Simulation summary

Mo(110)-(2×1)-O (θ = 1/2, 3-fold hollow sites), surface Mo atom (bonded to 2 O and 10 Mo, and to S of the adsorbate; 1.1 Å below the adsorbate-free surface's top heavy atom) beside reacted H2S (split into SH (on Mo) and H (on Mo)), 0.89 nm⁻² coverage; RPBE ΔSCF on r²SCAN+rVV10 geometries (remark: other products may be lower); Mo 3d5/2 core-electron binding energy (CEBE) from E<sub>F</sub> on a scale anchored to one measured line 228.25 eV; Mo 3d5/2 BE shift from the substrate signal 0.35 eV